amorphous SiO2 with 4.1 OH per nm², reaction O-H* + MoO2Cl2 → O-MoO2Cl* + HCl at a full inhibitor layer of pivalic acid (bound by tBuCOOH + OH* → C5H9O2* + H2O; 2.8 per nm²), less one molecule per cell,, 1.45 nm² cell, gas at 10 Pa by transition-state theory on HSE06-D3(BJ)//r2SCAN+rVV10 (remark: not checked against measurements; one patch of a glass that a learned potential made; the slab has a lower form; with estimated vibrations) -> Arrhenius activation energy of the surface reaction starting from the adsorbed state at 400 °C 0.82 eV, log10 of the surface reaction rate constant relative to the adsorbed state, k in s⁻¹, T = 400 °C 7.1, log10 of the back-reaction rate constant in s⁻¹ at 400 °C 10.7, log10 of the reaction probability per impingement at T = 400 °C -5.1